Simulation summary

Q: What does HISS give for a (112̄0)-oriented surface of Mn₂Fe₂Co [R3m] (t_film = 4.8 Å)?
A: The D(E) averaged from about 0.2 eV below to about 0.2 eV above EF is 0.130 states/eV per atom, the spin polarisation in the vicinity of the Fermi level is 81.78 % and the maximum local spin moment is 4.043 μB.

Task: estimate the MS-PBEl result for Ag₃Te [Pm3̄m].
Answer: D(E) averaged from about 0.2 eV below to about 0.2 eV above EF 0.227 states/eV per atom and avg. Fermi velocity vF 10.61 10⁵ m/s

Task: estimate the DFT-PBEsol result for the (110) surface of IrGe [Pnma] (4.5 Å film).
Answer: D(E) averaged from about 0.2 eV below to about 0.2 eV above EF 0.780 states/eV per atom

Task: estimate the DFT-r2SCAN result for the (001) surface of Ta5Ru6Pt [Immm] (6.3 Å film).
Answer: D(E) averaged from about 0.2 eV below to about 0.2 eV above EF 0.827 states/eV per atom

Task: estimate the WC result for a (010) film of TiRu3Al2 (about 13 Å thick ({110} on the underlying cubic axes)).
Answer: D(E) averaged from about 0.2 eV below to about 0.2 eV above EF 0.790 states/eV per atom

Task: estimate the r2SCAN+SOC result for YZrBi [I4/mmm].
Answer: D(E) averaged from about 0.2 eV below to about 0.2 eV above EF 0.975 states/eV per atom

Q: What does HLE17 give for a (110)-oriented surface of MnRhPtAl [F4̄3m] (t_film = 8.6 Å)?
A: The D(E) averaged from about 0.2 eV below to about 0.2 eV above EF is 0.509 states/eV per atom, the spin polarisation in the vicinity of the Fermi level is -5.86 % and the maximum local spin moment is 4.315 μB.

Task: estimate the DFT-HSE06 result for a (111)-oriented surface of Ti₃Ga [Pm3̄m] (t_film = 11.5 Å).
Answer: D(E) averaged from about 0.2 eV below to about 0.2 eV above EF 0.916 states/eV per atom

Q: What does DFT-r2SCAN give for a (112̄0)-oriented surface of CaCu₂Al [R3m] (t_film = 4.2 Å)?
A: The D(E) averaged from about 0.2 eV below to about 0.2 eV above EF is 0.808 states/eV per atom.

Task: estimate the DFT-PBEsol result for a (100)-oriented surface of RhNi₄Cu₄ [I4/mmm] (t_film = 7.6 Å).
Answer: D(E) averaged from about 0.2 eV below to about 0.2 eV above EF 1.255 states/eV per atom, spin polarisation in the vicinity of the Fermi level -42.38 % and maximum local spin moment 0.646 μB

Q: What does mBEEF give for a (010)-oriented surface of Mg₂Au₃Ag₃ [Immm] (t_film = 9.6 Å) (remark: doubtful)?
A: The D(E) averaged from about 0.2 eV below to about 0.2 eV above EF is 0.297 states/eV per atom.

Q: What does LDA (VWN) give for a (101̄1)-oriented surface of HfZr₂ [P6/mmm] (t_film = 10.0 Å)?
A: The D(E) averaged from about 0.2 eV below to about 0.2 eV above EF is 1.486 states/eV per atom.